Simulation summary

Nb2 Si1 (space group I4/mcm, No. 140), (101) surface, 7.8 Å film by r2SCAN+SOC => DOS within ~0.2 eV of E_F 0.796 states/eV per atom
YAu3Ga2 (space group C2/m), (100) surface, 7.6 Å film by HSE06 => DOS within ~0.2 eV of E_F 0.428 states/eV per atom
As1 Sc4 Se4 (space group I4/m, No. 87) by r2SCAN+rVV10 => DOS within ~0.2 eV of E_F 0.314 states/eV per atom
Ga1 Sc3 Zn2 (space group P-3m1, No. 164), (11-20) surface, 4.7 Å film by LDA => DOS within ~0.2 eV of E_F 1.419 states/eV per atom